DFT results

With GGA-PBE, we obtain for GeTiO4 [I41md] a softest optical mode frequency at q = 0 (negative if unstable) of -35.39 cm-1.
Calculations on ZrTe2 [P-3m1] (+2.25% biaxial strain in the (0001) plane, other dimensions held) with optB88-vdW yield a softest optical mode frequency at q = 0 (negative if unstable) of 94.58 cm-1.
Calculations on PtNi$_4$Si$_5$ [P4/mmm] with GGA-PBEsol yield a softest optical mode frequency at q = 0 (negative if unstable) of 24.36 cm-1.
With GGA-PBE, we obtain for CsTlBrF2 [Imm2] a softest optical mode frequency at q = 0 (negative if unstable) of -30.46 cm-1.